Simulation summary

According to r2SCANh, CaCdSi2P4 (#82) has a cell volume per atom of 21.8 A^3/atom.
At the DFT-r2SCAN level, Ti6IrGa (#200) shows a cell volume per atom of 16.0 A^3/atom.
According to r2SCAN+rVV10, Ti4MoC4N (#166) has a cell volume per atom of 10.0 A^3/atom.
According to r2SCAN+U, NiHfBr6 (#146) has a cell volume per atom of 30.3 A^3/atom.